Computed values

## rhombohedral GeBi2Te4 (space group R-3m, no. 166), two-dimensional structure, 2 ML
HSEsol results
ionization potential: 5.36 eV

## monoclinic Rb2TeSe4 (space group C2/m, no. 12)
GGA-PBEsol results
volume: 31.3 Å³/atom

## MgF2 (space group Pa-3), (001) surface, 7.5 Å film
PET-OMAD-S (machine-learned potential) results
surface energy: 0.86 J/m2

## monoclinic Mo2S3Se (space group C2/m, no. 12), two-dimensional structure, 2 ML
r²SCAN results
electron affinity: 4.48 eV

## CaSnTa2O7 (space group Imma)
SevenNet-0 (machine-learned potential) results
remark: doubtful: the cell and its end members may not have kept one structure
energy of mixing from Ca2Ta2O7 and Sn2Ta2O7 in the Fd-3m structure: -3.916 meV/atom

## tolbachite (CuCl2), two-dimensional structure, 1 ML
PBE+D3(BJ) results
magnetic moment: 0.33 μB/atom

## orthorhombic MgGeN2 (space group Pna21), (010) surface, 6.7 Å film
GGA-PBE results
surface energy: 1.61 J/m2

## Cu2CoSiS4 (space group I-42m), neutral Si-on-Cu antisite, 32-atom cell
GGA-PBE results
remark: not the ground state
mean outward shift of the defect site's first shell of neighbours: -0.059 Å
largest shift of a host atom: 0.115 Å